Calculated properties

HSE06 predicts that a neutral Ge monovacancy (VGe) in tetragonal BaAu2GeSn (space group P4/nmm) (30-atom cell, from the pure elements) (remark: doubtful: it includes the strain energy of another functional's geometry) has a ΔEf of 1.2 eV.
LDA gives Ta2NbSb (space group P42/mmc) a N(E) within ~0.4 eV of EF of 0.593 states/eV per atom.
PBEsol gives a neutral Ga-on-P antisite (next to 1 B) in GaAl2BP4 (space group P3m1) (32-atom cell) (remark: doubtful) a total spin moment ms of the cell of 0.204 μB and a maximum site-projected spin moment of 0.034 μB.
r2SCAN+SOC gives a Hf substitutional on Ta (HfTa) (site 2 of 2) in monoclinic TaSi2C3 (space group Cm) (1 in 6) an energy of substitution of -0.9 eV.
BLYP predicts that tetragonal LaAu2GaSi (100) (space group P4/nmm) (10.8 Å film) has a vacuum work function of 3.5 eV.
HSE06+SOC predicts that an Er substitutional on Al (ErAl) in monoclinic In3Ga2AlAs6 (space group Pm) (1 in 4) has a calculated largest spacing between adjacent energy levels near the Fermi level of 1.120 eV and a calculated ε(lowest unoccupied) − ε(highest occupied) of 0.595 eV.
r²SCAN gives NiAgCu3 (space group Cm) a net spin moment of 0.1 μ_B/atom.
Experimentally, Ta (bcc, Im-3m) has a mean surface energy of 2.8 J/m². spline MEAM (force field) predicts that hexagonal tantalum (0001) (space group P63/mmc) (9.3 Å film) has a surface energy per unit area of 4.0 J m⁻².
WC gives a neutral Si vacancy (site 8 of 11) in SnSi11 (space group Pm) (24-atom cell) (remark: doubtful) a total spin moment ms of the cell of 0.060 μB.
PBEsol gives a thin (110)-oriented layer of Ba2AuSb (about 12 Å thick (on the ordered crystal's own axes), with P for the outermost Sb) an E_vac − E_VBM of 3.0 eV.
LDA gives orthorhombic iron dinitride (010) (space group Pnnm) (4.6 Å film) a net spin moment of 0.4 μ_B/atom.
r2SCAN+SOC predicts that a neutral Ta monovacancy (VTa) in rhombohedral Ta3W2Mo3 (space group R-3m) (32-atom cell, from the pure elements) (remark: doubtful: it includes the strain energy of another functional's geometry) has a ΔEf of 5.1 eV.
BLYP predicts that a Bi substitutional on Mo (BiMo) in tetragonal HfMoO4 (space group I41/amd) (1 in 4) has a total spin moment ms of the cell of 5 μB and a maximum site-projected spin moment of 1.494 μB.
r²SCAN gives a neutral O monovacancy (VO) in hafnon (hafnium silicate) (36-atom cell) a largest host-atom relaxation distance of 0.229 angstrom.
r²SCAN predicts that a 2D sheet of Bi3InSb2Te9 (remark: doubtful) has an E_vac − E_VBM of 5.4 eV.
PBEsol predicts that tetragonal Ta4CoAl (space group P4/mcc) has a bulk modulus B0 of 203 GPa.
PBEsol predicts that orthorhombic ZrRh (space group Cmcm) has a heat of formation of -0.8 eV atom⁻¹.
r²SCAN gives rhombohedral Ru3Co5Si8 (space group R3) a cell parameter a of 6.405 angstrom and a c-axis lattice parameter of 15.70 angstrom.
PBEsol gives trigonal GaBP2 (space group P3m1) an elastic constant C44 of 62.45 GPa, a VRH Poisson's ratio of 0.229, an estimated Vickers hardness (empirical correlation) of 10.94 GPa, a vL (polycrystal) of 7.372 km/s, a transverse wave speed cT in a polycrystalline solid of 4.369 km/s and a Debye temperature from elastic constants of 576.8 K.
r²SCAN predicts that a Ta substitutional on Sc (TaSc) (next to 3 Al, 4 Cu, 1 Ir and 6 Sc) in rhombohedral Sc4IrCu2Al (space group R-3m) (1 in 16) has a N(E) within ~0.4 eV of EF of 0.564 states/eV per atom.
HSE06 predicts that rhombohedral Ga4Al4P7As (space group R3m) has a calculated largest spacing between adjacent energy levels near the Fermi level of 1.758 eV and a calculated ε(lowest unoccupied) − ε(highest occupied) of 1.758 eV.
PBEsol predicts that tetragonal Ta2WMn (110) (space group P4/mmm) (8.8 Å film) has a surface energy per unit area of 3.1 J m⁻².
r²SCAN predicts that B substituting for Zn in zinc-blende ZnS (space group F-43m) (1 in 27) (remark: doubtful) has an energy of substitution of 3.9 eV.
HSEsol gives monoclinic BaSeS (space group P21/m) a calculated Eg of 1.7 eV.
HSE06 predicts that a Co substitutional on Si (CoSi) (next to 2 Si and 6 Zr) in monoclinic zirconium disilicide (space group C2/c) (1 in 20) has an energy of substitution of 0.6 eV.
vdW-DF3-opt1 predicts that orthorhombic scandium(III) sulfide (010) (space group Fddd) (10.3 Å film) has an E_vac − E_VBM of 5.8 eV.
r²SCAN predicts that a neutral Ga-on-Sn antisite defect (GaSn) in trigonal Y3NiGa3Sn2 (space group P31m) (27-atom cell, from the pure elements) has a ΔEf of -0.1 eV.
HSE06 gives LuAlO3 (space group Pm-3m) a me* of 0.44 mₑ.
r2SCAN+D4+SOC gives monoclinic HgZn2SSe2 (010) (space group Cm) (8.0 Å film) an electron affinity χ of 4.1 eV.
r²SCAN predicts that Ag substituting for Cu in Ca3Mg2Cu2As4 (space group P-3m1) (1 in 6) has a cell parameter a of 4.264 angstrom, a c-axis lattice parameter of 15.05 angstrom, a mean distance between the dopant and its 3 nearest neighbours of 2.580 angstrom and a relative change in mean atomic volume of 1.279 %.
PET-OMAD-S (machine-learned potential) gives Si substituting for Al (site 1 of 4) in SrLa3Al8 (space group P3m1) (1 in 24) an energy of substitution of -0.1 eV.
HSE06 predicts that tetragonal Y3Ge2 (space group P4/mbm) has a N(E) within ~0.2 eV of EF of 0.679 states/eV per atom.